1. an α-In2Se3-type monolayer of Ga2Se3, at +4% biaxial strain, uniform polarization reversal at fixed lattice: DFT (PBEsol) (remark: not checked against measurements) switching barrier 39.53 meV per 5-atom cell
2. 2D In₂Se₃ (monolayer, structure type α-In₂Se₃), biaxial strain ε = +4%, uniform polarization switching, fixed cell: r2SCAN meta-GGA (remark: not checked against measurements) switching barrier 130.89 meV per 5-atom cell